Computed values

## 4H-carborundum [P6$_{3}$mc, No. 186], vanadium incorporated on the C sublattice, 4H polytype, quasi-cubic C site, neutral charge state with 3 unpaired electrons, V relaxed off-site into an interstitial–vacancy-like pair
HSE06 (partly with r2SCAN force constants) + T-matrix results
remark: not checked against measurements; leaves out scattering by the defect's spin or reorientation; from a small supercell, whose images affect the defect strongly
lowest resonant phonon-scattering frequency (sharp or broad, from the scattering phase shifts): 5.9 THz

## c-diindium trioxide, In vacancy, -3 charge state, on the C2 indium site
PBEsol (partly with r2SCAN force constants) + T-matrix results
remark: not checked against measurements; the defect's scattering is probably a little low; a charged defect's resonance can depend on the cell's size; the change in the bonds probably reaches beyond the atoms calculated; a lower structure may have been missed; this charge state may not be the stable one
lowest resonant phonon-scattering frequency (sharp or broad, from the scattering phase shifts): 4.6 THz

## corundum-type gallium sesquioxide, point defect As$_{O}$, +5 charge state, As relaxes to an interstitial-like position next to the vacated site
HSE06 (partly with r2SCAN force constants) + T-matrix results
remark: not checked against measurements; the defect's scattering is probably a little low; a charged defect's resonance can depend on the cell's size; rough, as a distortion around the defect is nearly unstable
lowest resonant phonon-scattering frequency (sharp or broad, from the scattering phase shifts): 1.5 THz

## zinc-blende GeSi [F-43m], interstitial Fe, ordered model, neutral, 2 unpaired electrons
HSE06 (partly with r2SCAN force constants) + T-matrix results
remark: not checked against measurements; leaves out scattering by the defect's spin or reorientation; from a small supercell, whose images affect the defect strongly; the real, disordered material conducts heat much less well
lowest resonant phonon-scattering frequency (sharp or broad, from the scattering phase shifts): 4.7 THz